Calculated properties

Within GAM, Na replacing Pt (NaPt) (site 3 of 3) in Pt₃Al (space group #127) (x_Na = 8.33%) is found to have an electronic density of states near the Fermi level (within about 0.4 eV) of 0.494 states/eV per atom.
Within rVV10, a two-dimensional crystal of HfSTe (space group #156) (2 layers thick) is found to have an electronic density of states near the Fermi level (within about 0.2 eV) of 0.245 states/eV per atom.
Within PBEsol, a neutral vacancy on the Ca sublattice (VCa) in potassium calcium bromide (space group #148) (30-atom simulation cell, with respect to the elemental phases) is found to have an E_form of 8.56 eV.
As replacing Se (AsSe) in Hg₃ZnS₂Se₂ (space group #25) (substituted fraction x = 1/8) was studied in r²SCAN, where its cell parameter a equals 4.123 Å, its b equals 8.377 Å, its c equals 5.976 Å, its average distance from the impurity site to the 4 nearest atoms equals 2.504 Å and its volume change per atom equals -0.370 %.
Within AM05, S substituting for Br in Sr2H2BrI (space group P4mm) (1 in 4) is found to have a net magnetic moment of the simulation cell (spin only) of 0.999 Bohr magnetons and a largest local spin magnetic moment μ_spin of 0.548 Bohr magnetons.
Zr3SnTe8 (space group P63mc) was studied in optB88-vdW, where its electronic density of states near the Fermi level (within about 0.4 eV) equals 0.411 states/eV per atom.
Within AM05, Cd replacing Li (CdLi) in lithium chloride (space group #216) (substituted fraction x = 1/27) (remark: doubtful: it includes the strain energy of another functional's geometry) is found to have a substitution energy E_sub of 3.57 eV.
Within mTASK, a (100) slab of BaAg₂GaGe (~9 Å thick, indexed on the ordered crystal's axes, outermost Ag replaced by Au) is found to have a workfunction of 2.97 eV.
Within r²SCAN, a (0 0 1)-oriented Tl₂ReCl₂Br₄ surface (space group #12) (5.9 Å thick film) (remark: not the ground state) is found to have an electron affinity χ of 4.59 eV.
Within r²SCAN, Cs₄CuAgAs₂ (space group #12) is found to have a B0 of 18 GPa.
K replacing Ba (KBa) in BaPdAlSi₂ (space group #119) (substituted fraction x = 1/5) was studied in TM, where its electronic density of states near the Fermi level (within about 0.4 eV) equals 0.294 states/eV per atom.
A neutral Ge-on-W antisite in TaWGe2Si2 (space group P4/mmm) (24-atom cell) was studied in r²SCAN, where its electronic density of states near the Fermi level (within about 0.4 eV) equals 0.293 states/eV per atom.
a (0 0 1)-oriented cesium plutonyl chloride surface (space group #12) (11.8 Å thick film) was studied in vdW-DF2, where its magnetic moment per atom equals 0.22 μ_B/atom.
Within r2SCAN+SOC, the (010) surface of Cu5Sb (space group C2/m) (7.5 Å film) is found to have a workfunction of 4.43 eV.
Within PBEsol+DMFT, a (0 0 1)-oriented Ti₄MnSe₈ surface (space group #216) (15.5 Å thick film) is found to have a computed E_gap of 0.00 eV.
Within r²SCAN, Fe₂SiGe (space group #4) is found to have an electronic density of states near the Fermi level (within about 0.4 eV) of 0.635 states/eV per atom, a spin polarisation in the vicinity of the Fermi level of -52.67 %, a largest local spin magnetic moment μ_spin of 1.548 Bohr magnetons and a mixing enthalpy with respect to P213 FeSi and P213 FeGe of 36.83 meV/atom.